Computed values

Compound, Space group, System, lab value, Theory, Remark, Result
RbCdAs, P4/nmm, -, -, SevenNet-0 (machine-learned potential), without LO-TO splitting, highest phonon wavenumber at q = 0 (without LO–TO splitting) 124 1/cm
BaSrSi, F-43m, -, -, r²SCAN, -, calculated bandgap 0.4 eV
ordered Nb0.5Ta1.5Si, Fmm2, at the lattice parameters of HfTa3Si2, -, r²SCAN, -, electron-phonon resistivity at 300 K 45 micro-ohm cm
Rh2AgGa3, P4/mmm, -, -, SevenNet-l3i5 (machine-learned potential), doubtful: it relaxed to a cell whose proportions differ from the given one's by over 8%, heat of formation -0.5 eV per atom
TiMo2NbC4, Pmm2, -, -, optPBE-vdW, -, heat of formation -0.4 eV per atom
InAl4SbAs4, Imm2, -, -, PBEsol, -, polycrystalline longitudinal sound velocity 5.069 km/s; polycrystalline transverse sound velocity 2.821 km/s; elastic-constant Debye temperature TD 319.8 K
aluminum antimonide, F-43m, +1% [110] uniaxial strain, "unstrained AlSb (sphalerite, F-43m): band gap 1.6 eV (298 K)", HSE06, -, calculated bandgap 1.7 eV
NbRhSi, F-43m, -, -, HSE06, -, calculated bandgap 1.2 eV
WTaMoRu, P4mm, -, -, r²SCAN, -, electron-phonon resistivity at 300 K 44 micro-ohm cm
MgScIrPt, P4mm, -, -, PBEsol, -, elastic stiffness c33 244.1 GPa; elastic stiffness c44 80.58 GPa; Drude plasma energy ħω_p averaged over directions 3.327 eV; in-plane Drude plasma frequency 2.984 eV; c-axis Drude plasma frequency 3.924 eV; direction-averaged ρλ 27.10 10⁻¹⁶ Ω m²
Ti3TaC, Pm-3m, -, -, vdW-DF-cx, -, DOS within ~0.2 eV of EF 0.966 states/eV per atom
TiIrRuGe, I-4m2, at the lattice parameters of TiIrCoGe, -, r²SCAN, -, DOS within ~0.2 eV of EF 0.389 states/eV per atom; average Fermi velocity 6.067 10⁵ m/s